Within r²SCAN, TlPuO₄ (P2₁/c) is found to have a distance to the next valence band of its spin of 0.06 eV.
Sr₃Pt₈Ag (R3m) was studied in r²SCAN, where its mean Bader basin volume (Sr) equals 16.2 Å³, its mean Bader basin volume (Pt) equals 20.4 Å³ and its mean Bader basin volume (Ag) equals 18.6 Å³.
Within HSE, CsAu(SO₄)₂ (P2₁/c) is found to have a calculated band gap of 3.42 eV.
HfAuZn₃ (Pnma) was studied in r²SCAN, where its interband ε2 (3 eV) equals 18 and its interband ε2 (5 eV) equals 6.3.